Computed values

| compound | theory | step-down barrier E_down [eV] | log₁₀ of the nucleation density in islands/cm² | proportion of seed left uncovered after 1 monolayers [%] | atoms exchanged into the seed [%] |
|---|---|---|---|---|---|
| Ag epilayer grown at 0.05 monolayers/s on a +2%-strained Ag(100) substrate held at 270 K | VASP (PBE) | 0.600 | 12.43 | 31.4 | 0.0 |
| Ag deposited on strained Pd(100) (ε = +2%) at 285 K with a flux of 0.5 ML/s | VASP (PBE) | 0.491 | 13.00 | 18.3 | 0.0 |